First-principles data

Calculations on a W atom (bonded to O and 4 Cl, and to 4 Mo of the surface) of intact adsorbed WOCl4 on bare (110)-oriented molybdenum surface (surface concentration Γ = 0.89 nm⁻²) with PBEsol ΔSCF on r2SCAN+rVV10 geometries (remark: not checked against measurements; partly dissociated, with a bond stretched by over 18%; at best metastable, as a reacted form is lower; less sure for a transition metal in a compound) yield a W 4f7/2 CLS after adding the surface's pre-adsorption work function (ref. W bonded to O and 4 Cl in WOCl₄ gas) of -5.88 eV.
Calculations on a W atom (bonded to 6 Cl, and to 2 Ni and 2 Al of the surface) of intact adsorbed WCl6 on bare NiAl(110) (coverage 1.08 per nm²) with RPBE ΔSCF on r2SCAN+rVV10 geometries (remark: not checked against measurements; partly dissociated, with a bond stretched by over 18%; may be in another magnetic state; at best metastable, as a reacted form is lower; less sure for a transition metal in a compound) yield a shift in W 4f7/2 core ionisation energy (binding energy plus adsorbate-free surface work function) relative to tungsten attached to 6 Cl in WCl₆ gas of -5.47 eV.
With r2SCAN ΔSCF on r2SCAN+rVV10 geometries, we obtain for a W atom (in F5W; bonded to 5 F, and to 2 O of the surface) of reacted WF6 (split into F5W (on Ga and O) and F (on Ga)) on bare β-Ga2O3(010) (coverage 0.73 per nm²) (remark: not checked against measurements; the surface is metastable, as it has a lower form; other products may be lower; less sure, as electrons probably drifted into a level that the hole pulls down; less sure for a transition metal in a compound) a ΔEB(W 4f7/2) relative to W bound to 6 F in WF₆(g) of -3.05 eV and a W 4f7/2 BE shift due to final-state effects, referenced to W with 6 bonded F neighbors in WF₆ vapor of -2.13 eV.